Computed values

Calculations on the reaction CCHCHC* → CHCHC* + C* on Ir(211) with rev-vdW-DF2 (remark: a much lower path may exist) yield a C···C distance in the TS, breaking bond of 1.73 Å, a TS imaginary mode frequency with a frozen slab (absolute value) of 42 cm⁻¹, a q_ads(TS), net Bader charge of -0.82 e and a ZPE correction to the forward barrier of -0.06 eV. Calculations on splitting of CH2C(O)CHNCHO* into co-products OCHNCHCO* and CH2* on the (111) face of copper with rev-vdW-DF2 yield a C···C distance in the TS, breaking bond of 2.40 Å, a TS imaginary mode frequency with a frozen slab (absolute value) of 58 cm⁻¹, a q_ads(TS), net Bader charge of -1.43 e and a ZPE correction to the forward barrier of -0.12 eV. With rev-vdW-DF2, we obtain for the reaction C2H4* → 2 CH2* on Al-terminated θ-CuAl2(001) (remark: the surface itself rearranges) a C···C distance in the TS, breaking bond of 2.15 Å, a TS imaginary mode frequency with a frozen slab (absolute value) of 431 cm⁻¹, a q_ads(TS), net Bader charge of -1.93 e and a ZPE correction to the forward barrier of -0.09 eV. Calculations on CH2CC* → CH2* + C2* on Si-terminated RhSi(011) (MnP type, lattice parameters b < a < c) with rev-vdW-DF2 yield a C···C distance in the TS, breaking bond of 2.01 Å, a TS imaginary mode frequency with a frozen slab (absolute value) of 313 cm⁻¹, a q_ads(TS), net Bader charge of -1.65 e and a ZPE correction to the forward barrier of -0.08 eV. With rev-vdW-DF2, we obtain for the reaction CCHCHCHCCCH2CO* → CH2CCCHCHCHC* + CO* on Rh(211) a C···C distance in the TS, breaking bond of 1.79 Å, a TS imaginary mode frequency with a frozen slab (absolute value) of 367 cm⁻¹, a q_ads(TS), net Bader charge of -0.91 e and a ZPE correction to the forward barrier of -0.06 eV. With rev-vdW-DF2, we obtain for the dissociation of adsorbed CH3CH into adsorbed CH3 and CH on the Si-terminated NbSi2(10-12) surface a C···C distance in the TS, breaking bond of 2.10 Å, a TS imaginary mode frequency with a frozen slab (absolute value) of 521 cm⁻¹, a q_ads(TS), net Bader charge of -1.38 e and a ZPE correction to the forward barrier of -0.09 eV. With rev-vdW-DF2, we obtain for CHCHCHC* dissociation into CHCHC* and CH* on O-precovered Ru(0001) (11.8 O/nm²) (periodic surface cell of 1.02 square nanometres) a C···C distance in the TS, breaking bond of 1.90 Å, a TS imaginary mode frequency with a frozen slab (absolute value) of 490 cm⁻¹, a q_ads(TS), net Bader charge of -0.63 e and a ZPE correction to the forward barrier of -0.07 eV. With rev-vdW-DF2, we obtain for the reaction CHCHO* → HCO* + CH* on Mo(321) a C···C distance in the TS, breaking bond of 1.93 Å, a TS imaginary mode frequency with a frozen slab (absolute value) of 319 cm⁻¹, a q_ads(TS), net Bader charge of -1.56 e and a ZPE correction to the forward barrier of -0.10 eV. Calculations on the reaction CHCHCHCCCH* → CHCHCHCC* + CH* on Si-terminated hexagonal MoSi2(10-11) with rev-vdW-DF2 yield a C···C distance in the TS, breaking bond of 2.92 Å, a TS imaginary mode frequency with a frozen slab (absolute value) of 213 cm⁻¹, a q_ads(TS), net Bader charge of -4.02 e and a ZPE correction to the forward barrier of -0.07 eV. Calculations on the CH3CH* → CH3* + CH* reaction on nickel-terminated δ-Ni2Si(100) (axes b < a < c) with rev-vdW-DF2 yield a C···C distance in the TS, breaking bond of 2.07 Å, a TS imaginary mode frequency with a frozen slab (absolute value) of 350 cm⁻¹, a q_ads(TS), net Bader charge of -0.96 e and a ZPE correction to the forward barrier of -0.08 eV. With rev-vdW-DF2, we obtain for IrAl(110), Al/Ir-terminated: CCCC* → 2 C2* a C···C distance in the TS, breaking bond of 2.09 Å, a TS imaginary mode frequency with a frozen slab (absolute value) of 184 cm⁻¹, a q_ads(TS), net Bader charge of -2.48 e and a ZPE correction to the forward barrier of -0.05 eV. Calculations on CHC* → CH* + C* on Si-terminated CoSi2(111) with rev-vdW-DF2 yield a C···C distance in the TS, breaking bond of 2.32 Å, a TS imaginary mode frequency with a frozen slab (absolute value) of 274 cm⁻¹, a q_ads(TS), net Bader charge of -2.85 e and a ZPE correction to the forward barrier of -0.07 eV. With rev-vdW-DF2, we obtain for the reaction CHCHCCC* → CHCHC* + C2* on Ni/Si-terminated NiSi(111) (remark: the surface itself rearranges) a C···C distance in the TS, breaking bond of 2.27 Å, a TS imaginary mode frequency with a frozen slab (absolute value) of 235 cm⁻¹, a q_ads(TS), net Bader charge of -3.30 e and a ZPE correction to the forward barrier of -0.08 eV. Calculations on CH2CCH2* → CH2C* + CH2* over the Si-terminated (011) facet of IrSi (b < a < c) with rev-vdW-DF2 yield a C···C distance in the TS, breaking bond of 1.96 Å, a TS imaginary mode frequency with a frozen slab (absolute value) of 437 cm⁻¹, a q_ads(TS), net Bader charge of -1.24 e and a ZPE correction to the forward barrier of -0.09 eV. With rev-vdW-DF2, we obtain for loss of a C atom from CCC* to the Al/Ni-terminated NiAl(110) surface, leaving C2* + C* a C···C distance in the TS, breaking bond of 1.97 Å, a TS imaginary mode frequency with a frozen slab (absolute value) of 358 cm⁻¹, a q_ads(TS), net Bader charge of -2.98 e and a ZPE correction to the forward barrier of -0.05 eV. With rev-vdW-DF2, we obtain for splitting of CHCCHO* into co-products HCO* and CHC* on the (0001) face of cobalt a C···C distance in the TS, breaking bond of 1.96 Å, a TS imaginary mode frequency with a frozen slab (absolute value) of 332 cm⁻¹, a q_ads(TS), net Bader charge of -1.11 e and a ZPE correction to the forward barrier of -0.06 eV. Calculations on ring-opening reaction of cyclo[CCHCHCHCHCH]* to adsorbed CHCHCHCHCHC over Ni(111) with rev-vdW-DF2 yield a C···C distance in the TS, breaking bond of 1.98 Å, a TS imaginary mode frequency with a frozen slab (absolute value) of 383 cm⁻¹, a q_ads(TS), net Bader charge of -0.70 e and a ZPE correction to the forward barrier of -0.07 eV. With rev-vdW-DF2, we obtain for the CH3C(O)CC(CH3)O* → CH3C(C)O* + CH3CO* step on ruthenium/silicon-terminated CsCl-type RuSi(110) a C···C distance in the TS, breaking bond of 2.08 Å, a TS imaginary mode frequency with a frozen slab (absolute value) of 154 cm⁻¹, a q_ads(TS), net Bader charge of -2.35 e and a ZPE correction to the forward barrier of -0.09 eV. With rev-vdW-DF2, we obtain for opening of the adsorbed cyclo[CCCHCHCH] ring into CCHCHCHC* on Al-terminated Al3Ti(110) a C···C distance in the TS, breaking bond of 2.10 Å, a TS imaginary mode frequency with a frozen slab (absolute value) of 337 cm⁻¹, a q_ads(TS), net Bader charge of -2.71 e and a ZPE correction to the forward barrier of -0.04 eV.